Q: What does r2SCAN give for Na2ZnH4 (No. 63)?
A: The formation enthalpy is -0.23 eV per atom.